DFT results

We ran r2SCAN+D3(BJ)-ATM+SOC on the (100) facet of Rb$_5$H$_3$Cl$_2$ [C2/m] (12.5 Å thick) and found that its ionization potential is 3.66 eV.
We ran HSE06 on RbLi2AsCl6 [R-3] and found that its hole mass (harmonic mean over directions) is 4.406 m_e.
We ran HSEsol on SnGeSi$_6$ [P-42m] and found that its calculated band gap is 0.60 eV.
We ran r2SCAN on the (11-20) surface of HgSbP [P3m1] (3.8 Å film) and found that its ionization potential is 4.79 eV.
We ran HSE06 on the (100) facet of ScMnPt$_2$ [I4/mmm] (8.2 Å thick) and found that its density of states within about 0.2 eV of the Fermi level is 0.422 states/eV per atom, its spin polarisation near the Fermi level is -3.46 % and its largest spin moment on one atom is 4.648 μB.
We ran vdW-DF-cx on the (100) surface of K2PdTe2 [Immm] (8.0 Å film) (remark: doubtful: it includes the strain energy of another functional's geometry) and found that its surface energy is 0.69 J/m².
When Co$_7$PdNi$_2$ [P3m1] is calculated with WC, the density of states within about 0.4 eV of the Fermi level is 0.993 states/eV per atom, the spin polarisation near the Fermi level is -61.67 % and the largest spin moment on one atom is 1.773 μB.
When a neutral sulfur vacancy (site 2 of 3) in TaSnS$_3$Se [P3m1] (relative to the pure elements, supercell of 24 atoms) is calculated with LDA (remark: doubtful: it includes the strain energy of another functional's geometry), the defect formation energy is 1.87 eV.
We ran HSE12 on MnCo4 [I4/m] and found that its calculated band gap is 0.00 eV.
When Y$_2$RhSn [P2$_1$/m] is calculated with PET-MAD-S 1.6 (machine-learned potential), the volume is 24.9 Å³ per atom.
When LiRhSe$_2$ [P-3m1] is calculated with PBEsol (remark: doubtful), the mean electron mass is 0.25 electron masses.
We ran r2SCAN on In3GaAs4 [Pm-3m] and found that its density of states within about 0.4 eV of the Fermi level is 0.472 states/eV per atom.
We ran r2SCAN on Ti$_2$VFe [P4/mmm] and found that its density of states within about 0.4 eV of the Fermi level is 0.994 states/eV per atom.
When the (100) facet of Cs$_2$VF$_4$ [I4/mmm] (10.6 Å thick) is calculated with HSE06 (remark: not the ground state), the electron affinity is 0.80 eV.
When InTeS [P2$_1$/c] is calculated with PBEsol, the energy of formation is -0.37 eV per atom.
We ran MACE-MPA-0 (machine-learned potential) on a neutral iron antisite on the cobalt site (14-fold site) in FeCo$_5$Ge$_3$ [P6$_3$/mcm] (relative to the pure elements, supercell of 36 atoms) (remark: doubtful: the cells may differ in a second way, such as a distortion that only some of them made, so their differences needn't come from the stated change) and found that its defect formation energy is -0.57 eV.